Calculated properties

formula & space group & case & experiment & theory & remark & result \\
\hline
Ti$_{2}$VS$_{4}$Se$_{2}$ & P3m1, No. 156 & - & - & PBE+D3(BJ) & - & DOS near E$_{F}$ (about ±0.2 eV) 0.330 states/eV per atom; degree of spin polarisation around E$_{F}$ 18.53 %; maximum site-projected spin moment 0.905 μ_B \\
W & Im-3m, No. 229 & - & shear modulus 148 GPa (approximate, sample dependent), Young's modulus 411 GPa (fiber), C11 522.39 GPa (cubic, single crystal, 297 K), C12 203 GPa (bcc, single crystal) & r²SCAN & - & DOS near E$_{F}$ (about ±0.2 eV) 0.388 states/eV per atom; mean carrier speed at the Fermi energy 8.752 10⁵ m/s; polycrystalline shear modulus in the Voigt-Reuss-Hill approximation 159.7 GPa; VRH Young's modulus 412.9 GPa; C$_{11}$ 571.4 GPa; C$_{12}$ 211.3 GPa \\
Ni$_{2}$InSb & Pmn2$_{1}$, No. 31 & +2% uniaxial strain along [100], other dimensions held & - & GGA-PBE & - & DOS near E$_{F}$ (about ±0.2 eV) 0.380 states/eV per atom; E(ε) − E(0) 2.700 meV atom⁻¹; tension-positive uniaxial stress 2.575 GPa \\
ScVCl$_{6}$ & P-31m, No. 162 & - & - & vdW-DF-cx & - & DOS near E$_{F}$ (about ±0.2 eV) 0.740 states/eV per atom; degree of spin polarisation around E$_{F}$ 100 %; maximum site-projected spin moment 1.772 μ_B \\
CrMoCN & P-6m2 & - & - & r²SCAN & - & DOS near E$_{F}$ (about ±0.2 eV) 0.375 states/eV per atom \\
TiCr$_{2}$Sn$_{6}$ & C222, No. 21 & - & - & GGA-PBE & doubtful & DOS near E$_{F}$ (about ±0.2 eV) 0.670 states/eV per atom; degree of spin polarisation around E$_{F}$ 4.48 %; maximum site-projected spin moment 2.985 μ_B \\
LiZn$_{3}$B & P6/mmm, No. 191 & - & - & r²SCAN & doubtful & DOS near E$_{F}$ (about ±0.2 eV) 0.222 states/eV per atom \\
Ni$_{3}$Cu$_{3}$Sn$_{2}$ & Pm, No. 6 & -2% uniaxial strain along [100] & - & r²SCAN & - & DOS near E$_{F}$ (about ±0.2 eV) 0.460 states/eV per atom; E(ε) − E(0) 2.008 meV atom⁻¹; tension-positive uniaxial stress -2.460 GPa \\
WTiIr$_{2}$Co$_{4}$ & Amm2, No. 38 & - & - & GGA-PBEsol & - & DOS near E$_{F}$ (about ±0.2 eV) 0.786 states/eV per atom \\
Pd$_{5}$TlAs & P4/mmm, No. 123 & -2% uniaxial strain along [100] & - & GGA-PBEsol & - & DOS near E$_{F}$ (about ±0.2 eV) 0.151 states/eV per atom; E(ε) − E(0) 2.144 meV atom⁻¹; tension-positive uniaxial stress -2.042 GPa \\
AuCu$_{4}$In$_{3}$ & P-6m2, No. 187 & - & - & r²SCAN & - & DOS near E$_{F}$ (about ±0.2 eV) 0.305 states/eV per atom \\
TiTaSiGe & Pmmm & -1% biaxial strain in the (010) plane & - & LDA (VWN) & - & DOS near E$_{F}$ (about ±0.2 eV) 0.474 states/eV per atom \\
AuCu$_{3}$Sn$_{4}$ & C2/m, No. 12 & +1.5% shear strain between [010] and [100] & - & PW91 & - & DOS near E$_{F}$ (about ±0.2 eV) 0.335 states/eV per atom; E(ε) − E(0) 0.558 meV atom⁻¹; σ$_{shear}$ 0.616 GPa \\
Ir3Pb & Pm-3m & - & - & MS2 & - & DOS near E$_{F}$ (about ±0.2 eV) 1.303 states/eV per atom \\
NiSb & Fm-3m & - & - & GGA-PBE & - & DOS near E$_{F}$ (about ±0.2 eV) 0.657 states/eV per atom; mean carrier speed at the Fermi energy 8.519 10⁵ m/s; total-energy difference E − E_P63/mmc 270.8 meV atom⁻¹ \\
CaAl$_{2}$Ge$_{2}$ & P-3m1, No. 164 & - & - & GGA-PBE & - & DOS near E$_{F}$ (about ±0.2 eV) 0.116 states/eV per atom \\
CrTiCN & R3m, No. 160 & - & - & revTPSS & not the ground state & DOS near E$_{F}$ (about ±0.2 eV) 0.511 states/eV per atom; mean carrier speed at the Fermi energy 3.352 10⁵ m/s; degree of spin polarisation around E$_{F}$ 42.31 %; maximum site-projected spin moment 2.181 μ_B \\
SrMnCoAs$_{2}$ & I-4m2, No. 119 & +1.6% biaxial strain in the (001) plane, other dimensions held & - & GGA-PBEsol & doubtful & DOS near E$_{F}$ (about ±0.2 eV) 0.765 states/eV per atom; degree of spin polarisation around E$_{F}$ -32.19 %; maximum site-projected spin moment 1.796 μ_B; E(ε) − E(0) 5.413 meV atom⁻¹; direction-averaged in-plane stress σ$_{ip}$ (positive for tension) 3.019 GPa \\
WTeS$_{6}$ & R-3, No. 148 & - & - & GGA-PBE & - & DOS near E$_{F}$ (about ±0.2 eV) 0.502 states/eV per atom \\
AuPdZn2 & Fm-3m & - & - & r²SCAN & - & DOS near E$_{F}$ (about ±0.2 eV) 0.292 states/eV per atom; mean carrier speed at the Fermi energy 12.11 10⁵ m/s \\
Ti3VAl2C2 & P3m1 & +1% biaxial strain in the (0001) plane & - & r²SCAN & doubtful: the average over energy may be far from the value at the Fermi level itself, and can even change the other way & DOS near E$_{F}$ (about ±0.2 eV) 0.414 states/eV per atom \\
Sn$_{7}$Si & Cm, No. 8 & +1.5% biaxial strain in the (001) plane, other dimensions held & - & GGA-PBEsol & - & DOS near E$_{F}$ (about ±0.2 eV) 0.083 states/eV per atom; E(ε) − E(0) 4.685 meV atom⁻¹; direction-averaged in-plane stress σ$_{ip}$ (positive for tension) 1.486 GPa \\
CdGePAs & R3m, No. 160 & -3% uniaxial strain along [0001] & - & r²SCAN & - & DOS near E$_{F}$ (about ±0.2 eV) 0.294 states/eV per atom \\
BiAlPAs & R3m, No. 160 & - & - & AM05 & - & DOS near E$_{F}$ (about ±0.2 eV) 0.288 states/eV per atom \\
CdGa$_{2}$As$_{2}$ & Cmmm, No. 65 & - & - & r²SCAN & doubtful & DOS near E$_{F}$ (about ±0.2 eV) 0.381 states/eV per atom \\
Ta$_{2}$NbW$_{2}$C$_{5}$ & R-3m, No. 166 & - & - & SCAN & doubtful & DOS near E$_{F}$ (about ±0.2 eV) 0.307 states/eV per atom \\
TaVS$_{5}$ & I4mm, No. 107 & at 3 GPa & - & GGA-PBE & - & DOS near E$_{F}$ (about ±0.2 eV) 0.556 states/eV per atom \\
GaGeSiO$_{6}$ & P2, No. 3 & +1.5% biaxial strain in the (010) plane & - & PBE+D3(BJ) & - & DOS near E$_{F}$ (about ±0.2 eV) 0.879 states/eV per atom; E(ε) − E(0) 1.126 meV atom⁻¹; direction-averaged in-plane stress σ$_{ip}$ (positive for tension) 0.740 GPa \\
Ni$_{4}$SiGe$_{3}$ & Pm, No. 6 & at 3 GPa & - & GGA-PBE & - & DOS near E$_{F}$ (about ±0.2 eV) 0.309 states/eV per atom \\
Hf$_{2}$Nb$_{2}$TiC$_{5}$ & I4mm, No. 107 & at 4 GPa & - & GGA-PBEsol & - & DOS near E$_{F}$ (about ±0.2 eV) 0.277 states/eV per atom \\
AuIn$_{4}$ & C2/m, No. 12 & -0.8% uniaxial strain along [010] & - & GGA-PBEsol & - & DOS near E$_{F}$ (about ±0.2 eV) 0.398 states/eV per atom; E(ε) − E(0) 0.220 meV atom⁻¹; tension-positive uniaxial stress -0.353 GPa \\
Co$_{2}$NiCu & Pmm2, No. 25 & - & - & PW91 & - & DOS near E$_{F}$ (about ±0.2 eV) 1.008 states/eV per atom; mean carrier speed at the Fermi energy 2.686 10⁵ m/s; degree of spin polarisation around E$_{F}$ -68.97 %; maximum site-projected spin moment 1.656 μ_B \\